Simulation summary

4H-SiC, defect pair of substitutional Ga on the Si site and substitutional O on the C site, 4H polytype, charge -1, on the C site with 4 Si at 1.89 Å and the Si site with 4 C at 1.89 to 1.90 Å, atom: O with 2 Si at 1.67 to 1.68 Å and 1 Ga at 2.25 Å, part of the defect / HSE06 ΔSCF on r²SCAN geometries (remark: such values missed their lab check) / O 1s XPS chemical shift vs. O on the C site (q = +2): -3.25 eV
reaction Ti(Cp)* + H* → Ti* + CpH* on Si/Ti-terminated Ti5Si3(0001) / harmonic transition-state theory on rev-vdW-DF2 (remark: this method missed its lab check on barriers; the program warned about an electronic state; the path's real top is probably higher; only an estimate, as no saddle converged) / log10 of the forward reaction rate per site in s⁻¹ at unit coverages and 200 °C: -20.2 / log10 of the forward reaction rate per site in s⁻¹ at unit coverages and 300 °C: -14.6 / log10 of the forward reaction rate per site in s⁻¹ at unit coverages and 400 °C: -10.6 / log10 of the backward rate constant in site⁻¹ s⁻¹ at 300 °C and unit coverages: 3.0
amorphous ternary oxide containing gallium and zinc in a mole ratio of 1 to 5, Zn atom (bonded to 4 O; 2.58 Å from the defect) at interstitial H (charge -1; as a hydroxyl; nearest metals Zn at 2.3 Å, Zn at 2.3 Å, Ga at 2.4 Å, Zn at 2.4 Å and Zn at 2.6 Å) / LAK on r²SCAN geometries (remark: such values missed their lab check; a learned potential made the glass; it may ionize in a larger cell; metals trap two of the electrons, and in HSE06 such forms are almost never as stable as charge +1) / ⁶⁷Zn NMR quadrupolar coupling parameter C_Q: 27.4 MHz
amorphous ternary oxide containing gallium and zinc in a mole ratio of 5 to 1, O atom (bonded to 2 Ga and 2 Zn; 3.95 Å from the defect) at interstitial H (charge -1; as a hydroxyl; nearest metals Ga at 2.3 Å, Zn at 2.4 Å, Ga at 2.6 Å, Ga at 3.1 Å and Zn at 3.2 Å) / DFT-r2SCAN (remark: such values missed their lab check; a learned potential made the glass; metals trap two of the electrons) / C_Q(¹⁷O): -3.40 MHz / EFG asymmetry parameter η: 0.79
H₂O_ad on the RhAl(110) facet terminated by both Al and Rh and already bearing Al(CH₃) at a surface density of 6.9 nm⁻², A = 1.01 nm² / rev-vdW-DF2 / intra-adsorbate O–H bond length: 0.97 angstrom
gas-phase dissociative electron attachment e⁻ + Fe(chd)(CO)3 → Fe(chd)(CO)2⁻ + CO, chd: 1,3-cyclohexadiene / ωB97M-V//ωB97X-D3(BJ) (remark: not checked against measurements; the double hybrid and the other functionals disagree) / thermodynamic threshold energy at 0 K: 0.23 eV
Cr at the Σ5 (210)[001] symmetric tilt grain boundary in fcc Cu, substituting for Cu 2.6 Å from the boundary plane, one solute atom per 0.86 nm² / DFT-r2SCAN (remark: this method missed its lab check) / energy change on moving the solute from a substitutional site in bulk Cu to the segregation site: -0.01 eV
a single Pb adatom on bare RuAl(110) / RPBE (remark: the same calculation in r2SCAN+rVV10 missed its lab check on metal adatoms) / energy change on adsorbing an isolated atom on the surface (negative if bound): -3.435 eV
cubic GaAs, defect pair of Ga on the As site and substitutional N on the As site, energetically preferred configuration in each charge state / DFT-HSE06 / (-1/-2) charge transition level above the VBM at -1.5% hydrostatic volume change: 0.827 eV / (-1/-2) charge transition level above the VBM at +1.5% hydrostatic volume change: 0.796 eV / ε(-1/-2) − E_VBM at -2% (001) biaxial strain, lowest-energy orientation: 0.792 eV / ε(-1/-2) − E_VBM at +2% (001) biaxial strain, lowest-energy orientation: 0.721 eV / thermodynamic transition level (-1/-2) relative to the valence band maximum, uniaxial stress along [110] giving -1% strain, energetically preferred orientation: 0.775 eV / thermodynamic transition level (-1/-2) relative to the valence band maximum, uniaxial stress along [110] giving +1% strain, energetically preferred orientation: 0.789 eV
excess hydrogen atom in a-Ru₇₀Ta₃₀, mean over sampled cells, zero-point vibrations neglected / DFT-r2SCAN (remark: this method missed its lab check on diffusion barriers; for H in metallic glasses such barriers are mostly above the measured ones; a learned potential made the glass) / activation energy of permeability (per atom, from H₂ gas): 0.37 eV / diffusion barrier: 0.56 eV
InGaZnO₄ (amorphous, quench rate = 3 K/ps), metal atom (of those within 4 Å) whose 1s level changes most at an O vacancy (charge +2) / DFT-r2SCAN (remark: such values missed their lab check, which had only other elements; a learned potential made the glass; some sites include a lasting rearrangement of the glass) / ¹¹⁵In NMR quadrupolar coupling magnitude abs(C_Q), averaged over 15 In sites: 267 MHz / minimum magnitude of the ¹¹⁵In quadrupolar coupling constant C_Q over 15 In sites: 94 MHz / ¹¹⁵In quadrupole coupling e²qQ/h (C_Q), largest magnitude among 15 sites occupied by In: 473 MHz / ¹¹⁵In NQCC (C_Q) magnitude scatter (1σ, N = 15 In sites): 113 MHz / average absolute ¹¹⁵In quadrupole coupling constant C_Q for the 5 sites where In is bonded to 4 O: 283 MHz / average absolute ¹¹⁵In quadrupole coupling constant C_Q for the 7 sites where In is bonded to 5 O: 272 MHz
w-AlN, defect pair of substitutional Ga on the Al site and a vacant N site, charge 0, spin 1/2, about C1 symmetry, nucleus: Al with 3 N at 1.87 to 1.90 Å, 3.13 Å from the atom with the most spin / DFT-HSE06 (remark: the isotropic part lacks core polarization) / ²⁷Al Fermi contact coupling A_iso: 132 MHz / ²⁷Al dipolar hyperfine coupling b (A_∥ = a_iso + 2b): 12.1 MHz
single Pd-for-Ni substitution in the top atomic plane of a ferromagnetic Ni(100) slab / BEEF-vdW on rescaled rev-vdW-DF2 geometries (remark: the same calculation in rev-vdW-DF2 missed its lab check on pure metals) / formation energy of substitutional Pd on the Ni site, referenced to solid Pd and ferromagnetic solid Ni: -0.34 eV / segregation energy E_seg with respect to the same type of site at a depth of 5.2 Å (negative if this site is favoured): -0.61 eV
Hf(NH₂)F* → Hf(NH)F* + H* on Hf/N-terminated HfN(100) / rev-vdW-DF2 (remark: the barrier may be too low, as DFT didn't follow the whole path) / length of the breaking N-H bond in the transition state: 1.43 angstrom / abs(ν_imag) at the TS, rigid slab: 1323 cm⁻¹ / transition-state net Bader charge of the adsorbate: -0.43 e / ZPE correction to the forward barrier: -0.16 eV
interstitial H near the interface of pseudomorphic Ge on Si(001), 7.3 Å into the Ge from interface 1, bonded to 2 Ge at charge +1, bonded to 1 Ge at charge -1 / DFT-HSE06 (remark: one site in one model; a charge may be bound only by the small cell; this method missed its lab check) / Fermi contact coupling of 73Ge at the atom carrying the most spin, charge state 0: -33.8 MHz
clean Mo(110) surface, band of the bend of CH bonded to two C and Mo (mixed with the C-C stretch of CH bonded to two C and Mo; bend of CH bonded to two C and two Mo; the highest in wavenumber of 3 such; one mode per cell) at the reacting site after the step C5H5* → C5H4* + H* (earlier: Cp is adsorbed alone), simulation cell of 1.1 nm² / DFT-PBEsol (remark: not checked against measurements; the product may have lower forms) / IR intensity per cell with the field normal to the surface: 0.8 km/mol
oxygen interstitial near the heterointerface of an amorphous HfO₂ film on amorphous In₃GaZn₂O₈, 5.1 Å deep in the a-HfO₂ layer measured from interface 1, with bonds to 2 Hf and 1 O when charged 0, and to 3 Hf when charged -2 / DFT-HSE06 (remark: one site in one model; a metastable level; includes a wider rearrangement of the stack; this method missed its lab check) / trap energy E_T − E_V for the -1/-2 transition, with respect to the a-HfO₂ valence band: 1.40 eV / CTL (-1/-2) depth below the a-HfO₂ CBM: 4.15 eV
Ta(CH₃O)(NH₂) adsorbed on (10-11)-oriented ε-TaN terminated by nitrogen atoms / optB88-vdW//rev-vdW-DF2 (remark: the same calculation in rev-vdW-DF2 missed its lab check) / energy of formation from Ta(s), CH₄(g), H₂O(g), NH₃(g) and H₂(g): -2.07 eV
H/InN(000-1), with the reaction site excluded from the H coverage, reaction CH3* → CH3(g) (desorption of a radical) at a surface N atom, 75% H coverage of the top-layer atoms, H bonded to a neighbouring N, lateral cell area 1.30 nm² / rev-vdW-DF2//r²SCAN+rVV10 (remark: not checked against measurements) / desorption energy (E_des): 3.75 eV
amorphous ternary oxide containing indium and zinc in a mole ratio of 1 to 1, In atom (bonded to 5 O at 2.04 to 2.22 Å), defect-free quenched configuration #6 / HSE06 on r²SCAN geometries (remark: such values missed their lab check, which had only other elements; a learned potential made the glass) / ¹¹⁵In quadrupolar coupling constant C_Q: -286 MHz
amorphous In-Ga-Zn-O (In:Ga:Zn = 4:1:1), O atom (bonded to 4 In; 2.81 Å from the defect) at an O vacancy holding one H (charge -1; as H on metal; the missing O was bonded to 3 In and 1 Zn; nearest metals In at 1.9 Å, Zn at 2.2 Å, In at 2.3 Å, In at 2.5 Å and Ga at 3.2 Å) / LAK on r²SCAN geometries (remark: such values missed their lab check; a learned potential made the glass; it may ionize in a larger cell; metals trap two of the electrons, and in HSE06 such forms are almost never as stable as charge +1) / C_Q(¹⁷O): 2.91 MHz
wurtzite GaN with Fe on 8.33% of the cation sites, stress-free, one quasi-random Ga44Fe4N48 cell, uniform polarization reversal through the layered hexagonal structure / r²SCAN+rVV10 (remark: an electronic state is unsure) / cell volume per cation at the saddle point: 22.20 Å3 / axial ratio c/a at the transition state: 1.412 / computed E_gap (at the transition state): 1.2 eV
monoclinic ZrO₂, defect pair of substitutional Mg on the Zr site and substitutional Nb on the Zr site, charge -2, spin 1/2, about C1 symmetry, nucleus: Mg with 6 O at 2.04 to 2.28 Å, part of the defect, 3.16 Å from the atom with the most spin / DFT-HSE06 (remark: the isotropic part lacks core polarization) / ²⁵Mg HFC principal component A_ii (smallest in magnitude): -1.31 MHz / ²⁵Mg principal hyperfine coupling constant of intermediate magnitude: -1.32 MHz / largest-magnitude principal value of the ²⁵Mg hyperfine tensor: -1.79 MHz
gas-phase proton-transfer reaction WCl₂I₃ + HI → WClI₄ + HCl / transition-state theory with Eckart tunneling on PBE0-D3(BJ)//ωB97X-D3(BJ) (remark: the same calculation in ωB97M-V missed its lab check on rates; strong spin-orbit coupling is left out) / log10(k_∞/cm³ molecule⁻¹ s⁻¹) at 100 °C: -15.8 / log10(k_∞/cm³ molecule⁻¹ s⁻¹) at 200 °C: -15.5 / log10(k_∞/cm³ molecule⁻¹ s⁻¹) at 300 °C: -15.2 / log10(k_∞/cm³ molecule⁻¹ s⁻¹) at 400 °C: -15.0